Simulation summary

When La₂MgNbO₆ in P2₁/c, #14 is calculated with DFT-HSE06, the calculated lowest direct bandgap is 1.68 eV and the calculated band gap including spin-orbit coupling is 1.68 eV. We ran DFT-r2SCAN on Ba₂Ca₄Co₆I₃ in P-6m2, #187 and found that its V/N is 26.0 Å³ per atom. When SnTe3 in P21/m is calculated with r2SCAN+rVV10, the shear modulus G is 17 GPa and the elastic modulus (E) is 40 GPa. When chalcopyrite MgGeAs₂ is calculated with G0W0 from r2SCAN, the offset of the lowest direct bandgap above the fundamental bandgap in one-shot GW before excitonic corrections is 0.00 eV. When Dy₃Hg₄Cd in P4/mmm, #123 is calculated with r2SCAN+rVV10, the heat of formation is -0.50 eV/atom. When the (11-2) surface of Y₅W₂O₁₂ in C2/m, #12 is calculated with r2SCAN+U (remark: with the H2O split), the H₂O adsorption energy at a metal or metalloid cation site is -1.26 eV and the relative energy of adsorption ΔEad(CO) − ΔEad(H₂O) at a surface metal or metalloid ion is 0.38 eV. When CaCu₂V₂O₈ in P2₁/c, #14 is calculated with r2SCANh, the calculated Eg is 2.74 eV. We ran DFT-r2SCAN on TmRh₃B in Pm-3m, #221 and found that its incompressibility is 201 GPa. We ran DFT-r2SCAN on RbScW₂O₈ in P-3m1, #164 and found that its V/N is 18.6 Å³ per atom. When BaW₂O₆ in Pnnm, #58 is calculated with DFT-HSE06, the net spin moment is 0.00 μB/atom. We ran DFT-r2SCAN on ScHf₄N₄ in I4/m, #87 and found that its calculated Eg is 0.00 eV. We ran DFT-r2SCAN on the (10-10) surface of CeRh₃B₂ in P6/mmm, #191 and found that its surface formation energy is 2.08 J m-2. We ran r2SCAN+rVV10 on La₂AlTe in Cmcm, #63 (remark: the magnetic order is undecided) and found that its net spin moment is 0.06 μB/atom. We ran DFT-r2SCAN on the (111) surface of HfIrCu in Cmcm, #63 and found that its surface formation energy is 2.13 J m-2. We ran r2SCAN+D4 on 3R-Ta₂CS₂ and found that its V/N is 16.1 Å³ per atom. When TaBSe in R-3m, #166 is calculated with r2SCAN+D4, the volumetric mass density is 9.88 g/cm3, the decomposition energy ΔEd (compound minus competing phases) is -32 meV per atom and the Fermi-level density of states is 0.16 per eV per atom. We ran DFT-r2SCAN on the (111) surface of W7Mo24Zn in Fm-3m and found that its surface formation energy is 3.27 J m-2. We ran DFT-r2SCAN on Zn₂₄NbV₁₅O₆₄ in Cm, #8 and found that its heat of formation is -2.16 eV/atom. When the (01-12) surface of La₃Zr₅N₈ in R-3m, #166 is calculated with DFT-r2SCAN, the surface formation energy is 1.07 J m-2. We ran DFT-r2SCAN on BaTiN₂ in P4/nmm, #129 and found that its V/N is 16.0 Å³ per atom. We ran r2SCAN+D4 on Bi₂S in P-3m1, #164 and found that its volumetric mass density is 8.25 g/cm3, its decomposition energy ΔEd (compound minus competing phases) is 39 meV per atom and its Fermi-level density of states is 0.06 per eV per atom. When ordered Ga₀.₇₅Al₀.₂₅P in I-42m, #121 is calculated with DFT-HSE06, the calculated lowest direct bandgap is 2.29 eV and the calculated band gap including spin-orbit coupling is 2.24 eV. When Hg₈Cd₇SbO₁₆ in C2/m, #12 is calculated with DFT-HSE06, the net spin moment is 0.00 μB/atom. We ran DFT-r2SCAN on MnRuBe₄ in F-43m, #216 and found that its V/N is 9.3 Å³ per atom.